Simulation summary

At the HSE06 level, PuF<sub>3</sub> in P6<sub>3</sub>/mmc, hexagonal (under uniaxial strain of +2.4% in the [11-20] direction) shows a calculated E<sub>g</sub> of 3.72 eV. At the r²SCAN level, Ir3Fe in Cmcm shows a calculated E<sub>g</sub> of 0.00 eV. At the rev-vdW-DF2 level, Ti<sub>2</sub>Sn<sub>3</sub>S<sub>6</sub>Se<sub>4</sub> in P3m1, trigonal shows a heat of formation of -0.76 eV/atom. According to r²SCAN, Nb<sub>3</sub>HfSi<sub>2</sub>Sn<sub>2</sub> in P-6m2, hexagonal has an average volume per atom of 19.7 Å^3/atom.